Simulation summary

Q: What does PBEsol give for Mo$_{6}$BGe$_{2}$ (P$\bar{3}$1m, No. 162)?
A: The D(E) averaged from about 0.4 eV below to about 0.4 eV above E$_{F}$ is 0.768 states/eV per atom, the elastic stiffness c11 is 223.5 GPa, the elastic stiffness c12 is 110.7 GPa, the elastic stiffness c13 is 140.4 GPa, the elastic stiffness c33 is 268.7 GPa and the elastic stiffness c44 is 15.39 GPa.